DFT results

compound & symmetry & system & theory & remark & top zone-centre optical mode [cm⁻¹] \\
\hline
HfTe & #109 & - & MACE-MPA-0 (machine-learned potential) & without LO-TO splitting & 161 \\
Ag$_{2}$HgGeS$_{4}$ & #121 & (001) plane strained biaxially by -2% & PET-OMAD-S (machine-learned potential) & without LO-TO splitting & 371 \\
ordered Sn$_{0.5}$Ge$_{0.5}$Se$_{0.5}$Te$_{0.5}$ & #11 & - & rVV10 & without LO-TO splitting & 187 \\
CaLaZn4 & Imm2 & - & PET-OMat-S (machine-learned potential) & without LO-TO splitting & 175 \\
TaNb$_{3}$AsBi$_{3}$ & #25 & +1.2% strain applied along the [010] axis & r²SCAN & without LO-TO splitting & 238 \\
AgCuHgPbTe$_{4}$ & #82 & - & GGA-PBEsol & without LO-TO splitting & 177 \\
Zr$_{3}$FeZn$_{2}$ & #123 & - & PET-OMat-S (machine-learned potential) & without LO-TO splitting & 212 \\
ordered PbS$_{0.25}$Se$_{0.5}$Te$_{0.25}$ & #10 & (001) plane strained biaxially by -1.6% & PET-OMat-S (machine-learned potential) & without LO-TO splitting & 160 \\
ordered Al$_{0.25}$In$_{0.75}$P & #215 & - & GGA-PBEsol & without LO-TO splitting & 393 \\
CaSnSe$_{2}$ & #166 & - & PET-OMAD-S (machine-learned potential) & without LO-TO splitting & 202 \\
ordered Ga$_{0.625}$Al$_{0.375}$Te$_{0.125}$Se$_{0.875}$ & #156 & (0001) plane strained biaxially by -2.25% & PET-OMat-S+D3(BJ) (machine-learned potential) & without LO-TO splitting & 460 \\
ScVN2 & R-3m & on the lattice of ScTiN2 & HSE & without LO-TO splitting & 628 \\
2H-tantalum diselenide & #194 & - & r2SCAN+D3(BJ) & without LO-TO splitting & 267 \\
Ga$_{2}$AlPAs$_{2}$ & #119 & at 2 GPa & r²SCAN & without LO-TO splitting & 406 \\
Be$_{5}$NbO$_{6}$ & #12 & - & r²SCAN & without LO-TO splitting & 1164 \\
BaCuSb & P-6m2 & - & GGA-PBEsol & without LO-TO splitting & 178 \\